{"formula": "Si(100)-(2×1), with one F on each dimer atom", "case": "C atom (in C9H17N2Zr; bonded to H, 2 C and Zr; one of 5 alike) of reacted ZrCp(NMe2)3 (split into C9H17FN2Zr (with F from the slab, on F) and C2H6N (on Si)), coverage 0.85 per nm²", "xc": "HSE06 ΔSCF on r2SCAN+rVV10 geometries", "remark": "its lab check passed, but had no case like this; other products may be lower", "core-level C 1s binding energy (from the vacuum level of the adsorbate-free surface, calibrated to one measured line) [eV]": 290.28}